DFT results

| Compound | Case | Functional | Remark | Electric quadrupole coupling constant C_Q of the O-17 nucleus [MHz] | Quadrupolar asymmetry parameter ηQ |
|---|---|---|---|---|---|
| low-density amorphous structure of InGaZnO4 at 4.75 grams per cubic centimetre | O atom (bonded to 1 In, 1 Ga and 1 Zn at 1.84 to 2.00 Å), defect-free, melt-quenched sample 7 | DFT-r2SCAN | such values missed their lab check; a learned potential made the glass | 5.07 | 0.67 |